First-principles data

## amorphous InGaO_x (In/Ga = 1/2), O atom (neighbours Ga at 1.82 Å (which has 4 O), Ga at 1.96 Å (3 O), In at 2.10 Å (5 O); 2.35 Å from the defect) at an O vacancy (charge 0; the missing O was bonded to 1 In and 2 Ga; nearest metals Ga at 1.5 Å, In at 1.9 Å, Ga at 2.4 Å, In at 3.2 Å and Ga at 3.6 Å), 1 eV broadening, energies calibrated against the measured ZnO peak
LAK with a full core hole on r2SCAN geometries results
remark: such values missed their lab check; a learned potential made the glass
rising-edge energy at 0.25 Mb in the O K-edge absorption spectrum: 531.83 eV
centroid energy of the O K-edge absorption spectrum between 528 and 548 eV: 538.51 eV
position of the 1st of 2 absorption peaks at the O K edge: 533.6 eV
energy of the 2nd of 2 peaks in the O K-edge XANES: 537.1 eV